Within TASK, Ba2UMnS6 in Fm-3m (+0.5% uniaxial strain along [110]) is found to have a net magnetization of 0.5 μB/atom.
SbGaO2Se in P4mm (-1.5% biaxial strain in the (001) plane) was studied in r2SCAN meta-GGA, where its average volume per atom equals 16 Å^3/atom.
Within r2SCAN meta-GGA, In2Nb3Hf in P1 (-1% isotropic strain within the (001) plane) is found to have an average volume per atom of 19 Å^3/atom.
Within DFT (PBEsol), ZrFe6Ge4 in R-3m (FM configuration) is found to have a DOS within ~0.4 eV of E_F of 1.075 states/eV per atom, a spin polarisation near the Fermi level of -35.04 % and a largest local magnetic moment (spin contribution) of 1.746 μ_B.